[r²SCAN+rVV10+SOC] HfRuPtSi2 (I-4m2) (remark: doubtful: it includes the strain energy of another functional's geometry): E_f = -0.82 eV/atom
[DFT-PBEsol] Co5Si (P4/mmm): E_f = -0.17 eV/atom
[r²SCAN+SOC] LaZn3Si (I4mm) (remark: doubtful: it includes the strain energy of another functional's geometry): E_f = -0.50 eV/atom
[DFT-HSE06] Mn5FeGeGa (Amm2) (remark: doubtful): E_f = -0.04 eV/atom
[MACE-MPA-0 (machine-learned potential)] LaTi2O6 (I-42m): E_f = -3.08 eV/atom
[DFT (LDA)] YAgSnTe3 (P2_1/m) (remark: doubtful: it includes the strain energy of another functional's geometry): E_f = -0.65 eV/atom
[WC] LaIrPtSi2 (P4/nmm) (remark: doubtful: it includes the strain energy of another functional's geometry): E_f = -1.13 eV/atom
[vdW-DF-cx] Mn2Co3PtNi2 (Cmmm) (remark: doubtful: it includes the strain energy of another functional's geometry): E_f = 0.01 eV/atom